crystal  space group  theory  result
Cu2InGe  P2_1/m  r2SCAN  mean Bader charge on copper atoms -0.18 e; mean Bader charge on indium atoms 0.42 e; mean Bader charge on germanium atoms -0.06 e
Na2CeSb2S6  C2/m  r2SCAN+rVV10  mean Bader charge on sodium atoms 0.86 e; mean Bader charge on cerium atoms 1.94 e; mean Bader charge on antimony atoms 1.32 e; mean Bader charge on sulfur atoms -1.05 e